First-principles data

| Formula | Space group | Theory | Formation energy from the elements [eV per atom] | experiment |
|---|---|---|---|---|
| Nb4CaLi2O8 | P-62m, No. 189 | HSE06 | -2.56 | - |
| BiTlSb | P-6m2, No. 187 | r2SCAN+rVV10 | 0.04 | - |
| Cu4Se3 | R-3m, No. 166 | optB86b-vdW | -0.06 | - |
| Y2KS3 | P-3m1, No. 164 | r2SCAN | -2.20 | - |
| body-centered tetragonal zinc monoxide | - | r2SCAN+rVV10 | -1.63 | ZnO (wurtzite, P63mc): formation enthalpy = -83.17 kcal/mol |
| Rh3BaGe2 | P6/mmm, No. 191 | r2SCAN | -0.71 | - |
| β-tungsten monoboride | - | r2SCAN | -0.36 | WB (tetragonal, I41/amd): formation enthalpy = -66.1 kJ/mol (298 K) |
| CdGeTeO6 | P312, No. 149 | HSE06 | -1.30 | - |